Within HISS, an N vacancy near the interface of SiO2 on Si3N4 (distance to interface 1 = 3.1 Å, in a-Si3N4, Si coordination number 3) (remark: one site in one model; a metastable level in HSE06; the glass itself may hold the carrier; the same calculation in HSE06 missed its lab check) is found to have a Fermi level above the amorphous Si3N4 VBM at which charge states +3 and +2 have equal formation energy of 0.97 eV and a Fermi level above the amorphous Si3N4 VBM at which charge states +2 and +1 have equal formation energy of 0.75 eV.